First-principles data

DFT-PBEsol predicts that GaVSe4 (space group I-4) (remark: doubtful) has a second-order elastic constant C44 of 14.78 GPa and a ν_VRH of 0.241.
PET-OMat-S (machine-learned potential) gives AuInTe2 (space group R3m) a second-order elastic constant C44 of 6.63 GPa.
DFT-PBEsol predicts that Ti4NbRu5 (space group P4/m) has a second-order elastic constant C44 of 94.08 GPa.
PET-OMat-S (machine-learned potential) predicts that Sn6Cu2Au3Co (space group P-3m1) has a second-order elastic constant C44 of 32.37 GPa.
MACE-MPA-0 (machine-learned potential) gives Co3Ti3Ge2Si (space group P-62m) a second-order elastic constant C44 of 109.3 GPa and a ν_VRH of 0.327.
PET-OMat-S (machine-learned potential) gives In2CTe (space group R3m) a second-order elastic constant C44 of 7.60 GPa, a ν_VRH of 0.314, a longitudinal sound velocity v_l (polycrystalline) of 3.394 km/s, a polycrystalline transverse sound velocity of 1.766 km/s and an elastic Debye temperature θ_D of 199.6 K.
MACE-MPA-0+D3(BJ) (machine-learned potential) gives Al4AsP3O16 (space group I-4) a second-order elastic constant C44 of 16.46 GPa, a frequency of the highest optical mode at Γ in the computed cell of 1150 cm⁻¹, a ΔH_mix relative to AlAsO4 (I-4) and AlPO4 (I-4) of 0.662 meV/atom, a ν_VRH of 0.109, a longitudinal sound velocity v_l (polycrystalline) of 4.439 km/s and a polycrystalline transverse sound velocity of 2.941 km/s.
MACE-MPA-0 (machine-learned potential) gives Al2BiScO6 (space group R3) a second-order elastic constant C44 of 77.73 GPa, a ν_VRH of 0.257, a longitudinal sound velocity v_l (polycrystalline) of 6.511 km/s, a polycrystalline transverse sound velocity of 3.723 km/s and an elastic Debye temperature θ_D of 557.1 K.
DFT-PBE predicts that Ti3Sr2BaO9 (space group P-3m1) has a second-order elastic constant C44 of 103.1 GPa, a ν_VRH of 0.236, a longitudinal sound velocity v_l (polycrystalline) of 7.635 km/s, a polycrystalline transverse sound velocity of 4.489 km/s and an elastic Debye temperature θ_D of 638.3 K.
DFT (LDA) gives SnGe3S6Se2 (space group R-3m) (remark: doubtful: differences from other cells or methods may come from unequal k-meshes, smearings or other settings) a second-order elastic constant C44 of 26.77 GPa.
PET-OMAD-S (machine-learned potential) predicts that AgAlTe2 (silver aluminum ditelluride) (space group I-42d) has a second-order elastic constant C44 of 22.30 GPa, a ν_VRH of 0.346, a longitudinal sound velocity v_l (polycrystalline) of 3.582 km/s, a polycrystalline transverse sound velocity of 1.739 km/s and an elastic Debye temperature θ_D of 187.2 K.
PET-MAD-S 1.6 (machine-learned potential) predicts that PbSiGe2 (space group R3m) has a second-order elastic constant C44 of 25.89 GPa.